| Crystal | Space group | Case | Functional | Remark | Result |
|---|---|---|---|---|---|
| (001) Cu2HgSnSe3S surface | No. 8 | - | the study of adsorption in HSE06 (starting from r2SCAN+rVV10's structures) | on one of two sides that nearly tie | hybrid-DFT (HSE06) adsorption energy for *H 0.88 eV |
| Ca2GaSnN | P21/m | - | r2SCAN | - | theoretical density 4.20 g/cm3; decomposition energy ΔEd (compound minus competing phases) 33 meV per atom; cohesive energy of the solid 3.79 eV per atom; DOS(EF) 0.09 per eV per atom |
| iron rhodium boride (FeRh6B3) | No. 8 | (20-1) facet | r2SCAN | - | surface energy 2.19 J/m2 |
| Ta-Os compound Ta4Os | No. 87 | (121) facet | r2SCAN | - | surface energy 2.85 J/m2 |
| potassium calcium bromide | No. 62 | - | HSE06 | - | computed energy band gap 5.90 eV |
| Zr31AgGa16 | Fmm2 | - | r2SCAN | - | formation energy -0.51 eV per atom |
| MgAlSiN3 | No. 9 | - | r2SCAN | - | theoretical density 3.20 g/cm3; decomposition energy ΔEd (compound minus competing phases) 55 meV per atom; cohesive energy of the solid 5.46 eV per atom |
| copper scandium tin sulfide (CuScSnS3) | No. 62 | - | HSE06 | - | computed energy band gap 1.59 eV |
| Y12SnSi4S28 | No. 1 | - | r2SCAN+rVV10 | - | formation energy -1.87 eV per atom |
| Zr3GeC2 | No. 194 | - | r2SCAN | - | ΔE for the lowest-energy site swap of two unlike atoms 5.16 eV |
| CrB-type yttrium monosilicide | No. 63 | point defect Ag_i | r2SCAN | - | Eb of one added Ag atom -2.90 eV; relaxation volume of one Ag interstitial 22.9 Å3; net cell magnetic moment change ΔM for one added Ag atom 0.00 μB |
| barium tin oxide (BaSnO2) | No. 57 | - | r2SCANh | - | computed energy band gap 1.41 eV |
| cadmium zinc oxide (Cd2ZnO3) | No. 36 | (010) facet | r2SCAN | - | ionisation energy 5.72 eV |
| calcium iridium germanide (CaIr2Ge2) | No. 139 | - | r2SCAN | - | formation energy -0.74 eV per atom |
| bilayer Ruddlesden-Popper Sr3Mo2O7 | - | - | r2SCAN | - | bulk elastic modulus 159 GPa |
| Ni5B2 | C2/c | (110) surface, no spin | r2SCAN | - | surface energy 2.63 J/m2 |